Simulation summary

Pb$_3$TiO$_6$ (R3) by HSE06 -> calculated minimum direct band gap 2.44 eV